First-principles data

Formula	Space group	Functional	n_∞	ε_inf	Real part of the complex refractive index at 589 nm	Δn(λ → ∞)	Birefringence Δn at 589 nm	Direct absorption edge (α = 1 μm⁻¹) [eV]
Ba2N4NaTc	Pmmn, orthorhombic	r²SCAN shifted to the HSE06 gap	2.34	5.50	2.51	0.073	0.127	2.36